When Ru4IrCu3Al6 (space group Amm2) (+0.5% biaxial strain in the (001) plane) is calculated with PET-MAD-S 1.6 (machine-learned potential), the V/N is 13 Å^3/atom.
When cubic Sn5Si3 (space group P-43m) is calculated with DFT (r2SCAN), the V/N is 29 Å^3/atom.
We ran DFT (r2SCAN) on cubic Cu3AgCl4 (space group P-43m) and found that its V/N is 21 Å^3/atom.
When AgGaSeTe (space group P3m1) is calculated with PET-OMat-S (machine-learned potential), the V/N is 23 Å^3/atom.